Calculated properties

Crystal; Space group; System; Functional; VBM depth below vacuum [eV]
AgBr₄Sb; P2/m, monoclinic; two-dimensional crystal, layer count 1; PBE+D3(BJ); 5.99